[SevenNet-l3i5 (machine-learned potential)] orthorhombic MgGeN2 in Pna21, +1.5% uniaxial strain along [001]: energy difference ΔE with respect to the unstrained lattice = 1.968 meV atom⁻¹, uniaxial normal stress (compression negative) = 3.508 GPa
[WC] vacancy-ordered double perovskite cesium hexachloroplatinate, biaxial ε∥ = -1.5%, (001) plane: hole conductivity effective mass (directional harmonic mean) = 3.109 m0
[GGA-PBEsol] iron platinum in Pm3̄m (remark: not the ground state; without LO-TO splitting): ω_max(Γ) = 170 cm^-1
[GGA-PBEsol] magnesium oxide in P4₂/mnm: VRH shear modulus G = 37.16 GPa, modulus of elasticity (Hill average) = 100.5 GPa, total energy per atom referenced to the wurtzite (B4) structure = 26.42 meV atom⁻¹, polycrystalline Poisson's ratio ν (Hill average) = 0.353; vs experiment: MgO (cubic, Fm-3m): Young's modulus = 320 GPa; MgO (periclase, Fm-3m): shear modulus = 130.3 GPa (298 K); MgO (rock salt, Fm-3m): Poisson's ratio = 0.185 (300 K, Hill average of single-crystal constants, ultrasonic pulse)
[GGA-PBE] ZrWN2 in R-3m: DOS within ~0.2 eV of EF = 0.473 states/eV per atom, average band velocity magnitude at EF = 5.982 10⁵ m/s
[MACE-MPA-0 (machine-learned potential)] ZnSnO2 in Pm: volume per atom = 15.6 Å³/atom
[r²SCAN] TaW₂MoN₄ in P3̄m1: lattice constant a = 2.859 Å, lattice parameter c = 11.59 Å, density ρ = 14.18 g/cc, avg. NN distance rNN = 2.187 Å, shortest N–neighbor distance in the first coordination shell = 2.171 Å, maximum first-shell bond length around nitrogen = 2.216 Å
[HSE06@PBE] ordered PbZr₀.₅Hf₀.₅O₃ in Pmm2, +2% biaxial strain parallel to (001), zero out-of-plane strain: theoretical Eg (direct) = 3.615 eV
[GGA-PBEsol] Re2Si in I4/mmm: density ρ = 16.50 g/cc, avg. NN distance rNN = 2.551 Å, lattice constant a = 2.912 Å, lattice parameter c = 9.509 Å, mean distance between the silicon site and the 14 closest atoms = 2.754 Å
[HSEsol] vanadium diselenide in P3̄m1, biaxial ε∥ = +2.25%, (0001) plane: theoretical bandgap = 0.00 eV
[r²SCAN] PbHgSe₂ in R3̄m, at p = 1 GPa: DOS within ~0.2 eV of EF = 0.139 states/eV per atom
[GFN1-xTB (tight binding)] titanium diselenide, two-dimensional structure, in-plane strain: +1.5%, biaxial (remark: without LO-TO splitting): ω_max(Γ) = 226 cm^-1
[MACE-MPA-0 (machine-learned potential)] AgCuGa₂Se₄ in I4̄, under uniaxial strain of -2.25% in the [110] direction, other dimensions fixed: energy difference ΔE with respect to the unstrained lattice = 3.349 meV atom⁻¹, uniaxial normal stress (compression negative) = -2.004 GPa
[GGA-PBEsol] HfSe2, sheet: lattice constant a = 3.708 Å, avg. NN distance rNN = 2.654 Å, thickness between the outermost atoms = 3.139 Å, shortest Hf–neighbor distance in the first coordination shell = 2.654 Å, maximum first-shell bond length around hafnium = 2.654 Å
[GGA-PBE] Ti₃MoS₈ in P6̄m2, under uniaxial strain of +1.6% in the [112̄0] direction (remark: doubtful): DOS within ~0.4 eV of EF = 0.269 states/eV per atom
[LAK] ordered BaTi₀.₅Zr₀.₅O₃ in P4/mmm, under uniaxial strain of -1% in the [100] direction: theoretical Eg (direct) = 2.938 eV